Calculated properties

We ran DFT (PBEsol) on K4AgAlSn2 (C2/m) (remark: doubtful: the gap is so narrow that the bands may be inverted) and found that its conduction-band effective mass is 0.31 m₀.